First-principles data

KBa5B3O9Te (#140) | HSE06 | heat of formation: -2.68 eV per atom